carborundum (SiC) (space group P-3m1)
functional: GGA-PBEsol
lowest zone-centre optic mode frequency (negative when imaginary): 153.5 cm-1